DFT results

Crystal  Space group  Functional  Electronic DOS at the Fermi energy [per eV per atom]
Y3Mg3PdSi2  P-62m  r²SCAN  0.32
SrAu6Al  R-3m  r²SCAN  0.19
YAuAl4  Cmcm  r²SCAN  0.27
MoIrZn2  P4mm  r²SCAN  0.36
PdRhO4  P21/c  r²SCAN  0.13
ZrMn4Ge6  Fmm2  r²SCAN  0.56
VPd2  Immm  r²SCAN  0.63
V4AlSn  Cmmm  r²SCAN  0.82
RbCe2Br8  P-1  r2SCAN+U  0.85
BaAg8Te6  R-3  r2SCAN+rVV10  0.58
Zr2RhAu6  C2/m  r²SCAN  0.37
Ca2Zn7Al  P-4m2  r²SCAN  0.40
Sr2Pt2Si  C2/c  r²SCAN  0.40
TiMnNi2Ir2Al2  P-4m2  r²SCAN  0.39
ordered Ba0.75Sr0.25Ag  Pm  r²SCAN  0.66
Sc6Pd5Zn  Cmmm  r²SCAN  0.62
AuZn11In  C2/m  r²SCAN  0.28
TmNiSn  Pnma  r²SCAN  0.48
Ca2Pd5Sb2  P4/mmm  r²SCAN  0.34
La5Au4In  P4/mmm  r²SCAN  0.72
Ti8Al2C3N3  P-3m1  r²SCAN  0.38
La2Pd6Al  R-3m  r²SCAN  0.36
IrPt2Zn8  Immm  r²SCAN  0.30
La2RhIn8  P4/mmm  r²SCAN  0.39
Ni6Zn5Al  P2/m  r²SCAN  0.29
MgAg6Zn5  Cmmm  r²SCAN  0.23
MgCoSn3  C2/m  r²SCAN  0.36
CrZn4  I4/m  r²SCAN  0.27
BaNi2  P21/m  r2SCAN+rVV10  0.87
CaLa5  P-62m  r²SCAN  1.47
LaPd3Si  Imma  r²SCAN  0.50
ScP  P63/mmc  r²SCAN  0.11